DFT results

MoO3 on Mo(111) | rev-vdW-DF2 (remark: this method missed its lab check) | Ead (negative = bound) -7.74 eV | reaction energy of formation from solid molybdenum, gaseous H2O and gaseous H2 -4.69 eV
a-In-Ga-O (cation ratio In:Ga = 1:1), O atom (neighbours Ga at 1.84 Å (which has 4 O), Ga at 1.88 Å (4 O), In at 2.08 Å (5 O); 3.06 Å from the defect) at interstitial H (charge -1; as H on metal; nearest metals In at 1.7 Å, In at 2.0 Å, Ga at 3.2 Å, Ga at 3.5 Å and In at 3.5 Å) | r2SCAN meta-GGA (remark: not checked against measurements; a learned potential made the glass; usually not the lowest form at this charge; includes a lasting rearrangement of the glass; without the cell's charged background, about 0.2 eV higher per unit of positive charge; with the core hole its sign may differ) | O 1s binding energy shift without final-state effects, relative to the O average in the defect-free film 0.39 eV | initial-state oxygen 1s core-electron binding energy minus that of the same atom without the defect 0.34 eV
theta-aluminum oxide, (V(O)–H(i)) defect complex, charge -1, at a 3-fold site of O, Cs symmetry, local vibrational mode: the highest of 3, an asymmetric Al-H-Al stretch | r2SCAN meta-GGA | KE(defect H)/KE(mode) 0.98
Ta_5 cluster on the clean TiN(100) surface, lowest-energy isomer identified, without surface reaction | DFT (PBEsol) (remark: the same calculation in r2SCAN+rVV10 missed its lab check) | per-atom dissociation energy of the supported cluster into isolated adatoms 2.29 eV | detachment energy of one atom to an isolated adatom 2.04 eV | energy per metal atom referenced to the bulk phase of the metal 1.91 eV | mean adsorption energy per atom relative to free atoms (positive = exothermic) 7.02 eV | fragmentation energy, N → 3 + 2 atoms, both fragments adsorbed 3.47 eV
amorphous mixed oxide of indium, gallium and zinc in the atomic proportions 3:1:2, In atom (bonded to 5 O at 2.07 to 2.23 Å) (the lower in coupling of 2 such), quenched sample no. 2, free of defects | HSE06 on r2SCAN geometries (remark: such values missed their lab check, which had only other elements; a learned potential made the glass) | QCC C_Q for In-115 -261 MHz
monoclinic AuAl (P21/m), C(i) center, angle between the a and c axes of 92° | r2SCAN meta-GGA (remark: may depend on the cell's size) | defect relaxation volume (240-site supercell) 10.8 Å³ | nearest defect atom–Al distance 1.96 Å | Bader net charge of the carbon atom forming the defect -2.30 e
wurtzite AlN with Sc on 20.8% of the cation sites, stress-free, one quasi-random Al38Sc10N48 cell, lowest unconstrained path found for polarization reversal in 48 formula units | HSE06 on r2SCAN+rVV10 geometries | calculated electronic band gap (at the transition state) 4.49 eV
pristine W(110), C atom (in C4H9S; bonded to 2 H and 2 C; one of 2 alike) of reacted BuSH (split into C4H9S (on W) and H (on W)), coverage 0.88 × 10¹⁴ cm⁻² | r2SCAN on r2SCAN+rVV10 geometries (remark: other products may be lower) | ground-state Bader charge of C 0.03 e | Bader charge on core-ionised C, counting the hole's positive charge -1.08 e | screening electrons gained by the adsorbate with the core hole (Bader count, which overstates charge transfer) 0.43 | initial-state C 1s CLS range over like atoms (max − min) 0.19 eV
interstitial-type O defect near the boundary of non-crystalline HfO2 on non-crystalline InGaZn4O7, 1.2 Å inside a-HfO2 from interface 1, coordinated by 2 O (q = +2) or by 2 Hf and 1 Zn (q = -2) | TASK (remark: one site in one model; one charge is only metastable; the glass itself may hold the carrier; the defect moves or rebonds away from this site; the same calculation in HSE06 missed its lab check) | (+1/0) charge transition level above the a-InGaZn4O7 VBM -0.28 eV
outward hopping of atomic O at the Ir(111) facet, 6 O adatoms per cell (10.3 per nm²), the least tightly bound one going from its lowest-energy absorbed state 2.15–4.3 Å deep to the lowest-energy one up to 2.15 Å deep, the rest staying on the surface | r2SCAN+rVV10 on rescaled rev-vdW-DF2 geometries (remark: not checked against measurements) | energy barrier for the entire pathway, neglecting zero-point vibrational energy 2.22 eV
cubic scandium trialuminide (Al3Sc) (Pm-3m), Sc_Al at the (111) CTB, twinned by reflection | RPBE on rescaled r2SCAN geometries (VASP) (remark: not checked against measurements) | E_seg at the site nearest the fault plane, negative for binding 0.047 eV | minimum segregation energy among sites near the fault, negative if attractive -0.059 eV
amorphous SiO2 with 4.1 OH per nm², reaction O-H* + HfCl4 → O-HfCl3* + HCl at a full inhibitor layer of pivalic acid (bound by tBuCOOH + OH* → C5H9O2* + H2O; 2.8 per nm²), less one molecule per cell,, 1.45 nm² cell, gas at 10 Pa | transition-state theory on HSE06-D3(BJ)//r2SCAN+rVV10 (remark: not checked against measurements; one patch of a glass that a learned potential made; the slab has a lower form; with estimated vibrations) | Arrhenius activation energy for reaction from the adsorbed state (250 °C) 0.66 eV | base-10 logarithm of the unimolecular rate constant from the adsorbed state in s⁻¹ at 250 °C 6.8 | lg(k_rev/s⁻¹), T = 250 °C 9.7 | kB T² d ln k_des/dT for the gaseous product at 250 °C 0.32 eV | decadic logarithm of the rate constant for release of the gaseous product from the surface in s⁻¹ at 250 °C 12.5 | base-10 logarithm of the reactive sticking coefficient, 250 °C 0.0
bare Ru(0001) surface, HfI4 adsorbed on a full inhibitor layer of aniline (bound by aniline → C6H6N* + ½ H2; 1.9 per nm²), 1.57 nm² slab cell, gas phase at 10 Pa | transition-state theory on rev-vdW-DF2//r2SCAN+rVV10 (remark: not checked against measurements; with estimated vibrations) | log₁₀ of the equilibrium fractional surface coverage of the undissociated molecule at 250 °C, reactions excluded -0.1
amorphous In-Ga-Zn oxide (In:Ga:Zn = 2:3:1), H atom (neighbours Ga at 1.84 Å (which has 4 O), In at 2.03 Å (4 O); nearest O at 2.48 and 2.62 Å) at an O vacancy holding one H (charge 0; as H on metal; the missing O was bonded to 1 In and 2 Ga; nearest metals In at 1.8 Å, Ga at 1.9 Å, Ga at 2.4 Å, Zn at 2.8 Å and In at 3.0 Å) | HSE06 on r2SCAN geometries (remark: not checked against measurements; a learned potential made the glass; this form is never the stable one in HSE06) | ¹H isotropic hyperfine coupling constant 281 MHz | smallest-magnitude eigenvalue of the ¹H hyperfine matrix 274 MHz | second-strongest principal hyperfine coupling to the hydrogen-1 nucleus 276 MHz | ¹H A-tensor principal value (largest by absolute value) 292 MHz
an extra Sr atom in amorphous Al2O3, charge 0, mean over cells' lowest sites | PBEsol on r2SCAN geometries (remark: not checked against measurements; a learned potential made the glass; charge or spin leaves the guest in some cells; the glass settled further in some cells; this method may prefer other sites) | solution energy with respect to elemental bulk Sr 0.06 eV | formation energy with μ_Sr set to the energy of an isolated Sr atom -1.75 eV
dissociative electron ionisation of an isolated InFI2 molecule into InI2⁺, atomic fluorine and 2 outgoing electrons | r2SCAN-D4//ωB97X-D3(BJ) (remark: not checked against measurements) | minimum energy thermochemically required for the reaction at 0 K 11.89 eV
electron-induced cleavage of a free In(NH2)2 molecule into neutral In(NH2), the NH2⁺ fragment ion and 2 outgoing electrons | B2GP-PLYP-D3(BJ)//ωB97X-D3(BJ) (remark: not checked against measurements) | minimum energy thermochemically required for the reaction at 0 K 12.21 eV
bare amorphous InGaZnO4 substrate, Si atom (bonded to 3 H and N, and to O of the surface) of intact adsorbed trisilylamine, coverage 0.86 × 10¹⁴ cm⁻² | r2SCAN ΔSCF on r2SCAN+rVV10 geometries (remark: not checked against measurements; one small patch, and a learned potential made the glass; at best metastable, as a reacted form is lower) | ΔEB(Si 2p3/2) relative to gaseous SiH3(NSi2H6) (reference Si bound to 3 H and N) -0.36 eV | initial-state part of the Si 2p3/2 shift (relative to Si bonded to 3 H and N in gaseous SiH3(NSi2H6)) 1.22 eV | final-state (screening) part of the Si 2p3/2 shift (relative to Si bonded to 3 H and N in gaseous SiH3(NSi2H6)) -1.58 eV
isolated neutral Si–Lu atom pair, classical trajectories on the repulsive branch of the lowest potential curve found, Lu impinging on stationary Si, laboratory impact energy | scalar-relativistic r2SCAN (remark: not checked against measurements) | cross-section for nuclear stopping at an energy of 723 eV 674 eV Å² | cross-section for nuclear stopping at an energy of 2169 eV 1230 eV Å² | cross-section for nuclear stopping at an energy of 7230 eV 2100 eV Å² | cross-section for nuclear stopping at an energy of 21690 eV 3200 eV Å²
β-Si3N4(0001) with 6.0 NH2 and 6.0 NH per nm², band of the antisymmetric C-H stretch of CH3 bonded to O (5 modes per cell) at the reacting site after the step N-H* + Hf(OMe)4 → N-Hf(OMe)3* + MeOH, 1.5 nm² cell | DFT (PBEsol) (remark: the product may have lower forms) | average bond length for the stretching mode 1.111 Å
diamond cubic Si (Fd-3m), N on Si's site next to Zn on Si's site, charge 0, spin 1/2, about Cs symmetry, nucleus: Zn with 3 Si at 2.39 to 2.48 Å and 1 N at 2.40 Å, part of the defect, 2.48 Å from the atom with the most spin | HSE06 hybrid DFT (remark: the isotropic part lacks core polarization) | ⁶⁷Zn A-tensor principal value closest to zero -6.28 MHz | ⁶⁷Zn principal hyperfine coupling constant (intermediate in magnitude) -34.1 MHz | ⁶⁷Zn A-tensor principal value (largest by magnitude) -38.0 MHz
isolated neutral Co–Bi atom pair, lowest-energy state found, with respect to the isolated atoms | scalar-relativistic Hartree-Fock (remark: not checked against measurements; lacks spin-orbit coupling, which matters here) | pair interaction energy at an interatomic distance of 1 Å 203.1 eV | pair interaction energy at an interatomic distance of 1.1 Å 133.0 eV | pair interaction energy at an interatomic distance of 1.2 Å 87.66 eV | pair interaction energy at an interatomic distance of 1.3 Å 58.73 eV | pair interaction energy at an interatomic distance of 1.4 Å 39.36 eV | pair interaction energy at an interatomic distance of 1.5 Å 26.73 eV
bixbyite indium(III) oxide (Ia-3), Au(In) center, +2 charge state, on the S6 indium site | HSE06 hybrid DFT | Au–O interatomic distance (6 closest O neighbours) 2.01 Å | Au–O stretching force constant for the 6 nearest O neighbors 12.3 eV/Å²
amorphous HfO2 surface with an OH density of 6.7 nm⁻², reaction O-[C3H9Si]* + MoCl5 → O-MoCl4* + [C3H9Si]Cl at a full inhibitor layer of (dimethylamino)trimethylsilane (bound by SiMe3(NMe2) + H* → SiC3H9* + C2H7N; 2.5 per nm²), less one molecule per cell,, 1.19 nm² slab cell, gas phase at 10 Pa | transition-state theory on r2SCAN+rVV10 (remark: not checked against measurements; one patch of a glass that a learned potential made; other bonds change too; with estimated vibrations) | log10 of the site-normalized net reaction rate in s⁻¹ at 250 °C, with competing channels neglected -10.6 | log10 of the site-normalized net reaction rate in s⁻¹ at 400 °C, with competing channels neglected -5.4 | log10 of the site-normalized net reaction rate in s⁻¹ at 550 °C, with competing channels neglected -3.6